Computed values

Calculations on AlIn3Sb4 in No. 215 with WC (remark: doubtful: it includes the strain energy of another functional's geometry) yield an energy of mixing ΔE_mix (reference states: AlSb and InSb, both in space group F-43m) of 7.701 meV/atom.

With PBE, we obtain for AlInSb2 in No. 115 an energy of mixing ΔE_mix (reference states: AlSb and InSb, both in space group F-43m) of 10.79 meV/atom.